First-principles data

Compound & Case & Theory & Remark & Average B–N bond length over 2 bonds to the defect B [Å] & Average Li–N bond length over 3 bonds to the defect Li [Å] & Total spin moment m$_{spin}$ [Bohr magnetons] \\
\hline
wurtzite AlN & Li$_{Al}$–B$_{Al}$ pair, charge state -1, C1 symmetry & DFT-r2SCAN & further local modes may be missing & 1.627 & 1.958 & 1 \\